compound & case & functional & remark & C_Q(¹¹⁵In) [MHz] \\
\hline
amorphous InGaZnO4 & In atom (bonded to 6 O; 3.61 Å from the defect) at an O vacancy (charge +2; the missing O was bonded to 3 In and 1 Ga; nearest metals In at 2.1 Å, Ga at 2.3 Å, In at 2.5 Å, In at 3.0 Å and Ga at 3.3 Å) & HSE06 on r²SCAN geometries & such values missed their lab check, which had only other elements; a learned potential made the glass; includes a lasting rearrangement of the glass & 209 \\